Computed values

Within PBEsol ΔSCF on r²SCAN geometries, the V_N-Be_Al associate in aluminum nitride (charge 0, atom: Be with 3 N at 1.71 Å, part of the defect) (remark: such values missed their lab check, which had only other elements) is found to have a Be 1s BE shift referenced to the beryllium-on-aluminum defect with charge -1 of 0.66 eV.
Li on Mg's site next to Sc on Mg's site in MgO (Fm-3m) (in its lowest form at each charge) was studied in DD-r²SCAN (remark: the supercell may bias an open shell's anisotropy; not checked against measurements), where its minimum principal component of the elastic dipole tensor, charge state +1, Fermi level at the valence band maximum (positive for expansion) equals 5.0 eV, its elastic dipole P_mid (intermediate eigenvalue, positive for outward expansion of the crystal), charge +1, E_F = VBM equals 5.8 eV and its P_1 in the +1 charge state for E_F = E_v (elastic dipole principal values ordered P_1 ≥ P_2 ≥ P_3, positive for dilatation of the crystal) equals 6.9 eV.
the reactant adduct in the vapor-phase protolysis step Ta(CH3)Cl2F2 + HF → TaCl2F3 + CH4 (in the singlet electronic state) was studied in PW6B95-D3(BJ)//ωB97X-D3(BJ) (remark: not checked against measurements), where its 298 K enthalpy referenced to the isolated reactants equals -16.1 kJ/mol.
Within r²SCAN+rVV10, the band of the Si-N stretch of NH2 bonded to Si (mixed with the motion of the slab's own bonds; one mode per cell) at the reacting site before the step N-H* + B2H6 → N-B2H5* + H2 on β-Si3N4(0001) with 6.0 NH2/nm² and 6.0 NH/nm² (1.5 nm² per periodic cell) is found to have an average length of the stretching bonds of 1.728 angstrom, a bond-parallel Cartesian force constant k_∥ between the two bonded atoms of 20.2 eV/Å² and an assigned motion's contribution to the vibrational band of 79 %.
Within r²SCAN ΔSCF on r²SCAN+rVV10 geometries, a C atom (in C2H4O; bonded to H, O and C, and to C of the surface) of reacted MeCHO (turned into C3H7O (with CH3 from the slab, on Si)) on OSiMe3- and OH-terminated amorphous SiO2 (2.1 and 2.1 per nm², respectively) (surface coverage 0.69 nm⁻²) (remark: not checked against measurements; one small patch, and a learned potential made the glass; the surface is metastable, as it has a lower form; other products may be lower) is found to have a core-level C 1s binding-energy shift (relative to C bonded to H, O and C in gaseous MeCHO) of -2.75 eV, an initial-state part of the C 1s shift (relative to C bonded to H, O and C in gaseous MeCHO) of -1.23 eV and a final-state (screening) part of the C 1s shift (relative to C bonded to H, O and C in gaseous MeCHO) of -1.52 eV.
Within TASK, interstitial H near the interface of HfO2/SiO2 on Si(001) (1.4 Å into the amorphous SiO2 from interface 1, the upper (001) face of Si against SiO2, bonded to 2 Si at charge +1, bonded to 1 Si at charge -1) (remark: one site in one model; shallow levels aren't counted; its rebonding leaves an atom further out short of a bond; its depth differs with its charge) is found to have a stable charge state at the Si VBM of 1 e and a q(E_F = E_C), Si of -1 e.
Within DD-r²SCAN, Bi_Y in C-type yttria (at the Y site with 6 O neighbors (average distance 2.28 Å), spin moment 1 μB in the +1 charge state and 0 μB in the 0 charge state) (remark: one charge is never the lowest (negative U); such barriers missed their lab check, and real ones can be far lower) is found to have a ΔE_b for electron capture, q = +1 (classical, from potential energy curves along the configuration coordinate) of 2.39 eV.
Within ωB97M-V//ωB97X-D3(BJ), an intermediate in the gas-phase exchange of ligands between MoH(O)2Br and BH3 to give MoH2(O)2 and BH2Br (singlet, whose only reacting bonds are the old Mo-Br and the new Mo-H, off the path) (remark: not checked against measurements) is found to have a 298 K enthalpy referenced to the isolated reactants of -163.2 kJ/mol.
the transition state of the gas-phase ligand exchange GeCl3CH3 + Al(CH3)3 → GeCl2(CH3)2 + Al(CH3)2Cl (singlet path) was studied in ωB97X-D3(BJ), where its breaking Ge–Cl bond length equals 2.33 angstrom, its Mayer bond order of the breaking Ge–Cl bond equals 0.62, its breaking Al–C bond length equals 2.10 angstrom, its Mayer bond order of the breaking Al–C bond equals 0.61, its length of the developing germanium–carbon bond equals 2.32 angstrom and its MBO(Ge···C) for the bond being formed equals 0.53.
Within r2SCAN, a vanadium-for-germanium substitution in rutile germania (lowest-energy configuration for each charge state) (remark: the supercell may bias an open shell's anisotropy; not checked against measurements) is found to have a slope of the defect formation energy versus biaxial strain in the (001) plane (tensile positive) for charge state 0 of -3 meV/% and a dE_f/dε (uniaxial stress ∥ [100], tensile ε > 0, q = 0) of -1 meV/%.
Within r²SCAN molecular dynamics, one impact of a neutral 25 eV H atom on H-Si(100)(2×1) with one Si-H bond on each dimer atom (θ_i = 0°, b = 1.92 Å from Si at −1.2 Å and 0.14 Å from Si at −2.5 Å relative to the top, T_slab = 0 K, depth positive below the host's top atom and negative above) (remark: the pseudopotentials make the closest collision's repulsion too low; one trajectory, not a mean) is found to have a distance between the projectile and the closest atom at time 5.6 fs of 1.05 angstrom, a distance between the projectile and the closest atom at time 6.4 fs of 0.69 angstrom, a distance between the projectile and the closest atom at time 9.3 fs of 1.50 angstrom, a distance between the projectile and the closest atom at time 12.2 fs of 0.84 angstrom, a distance between the projectile and the closest atom at time 15.2 fs of 1.39 angstrom and a distance between the projectile and the closest atom at time 18.3 fs of 3.11 angstrom.
Within optB88-vdW on rev-vdW-DF2 geometries, an ordered monolayer of the thiol C6H5F9S (R-SH → RS* + ½ H2, R = 1H,1H,2H,2H-perfluorohexyl) on adsorbate-free Ta(110) surface (3.26 molecules per square nanometre, with 1 in the computational cell) (remark: this kind of calculation missed its lab check; such changes were mostly too negative; noisy by about 0.05 eV) is found to have a work function shift relative to the uncoated surface of -0.04 eV.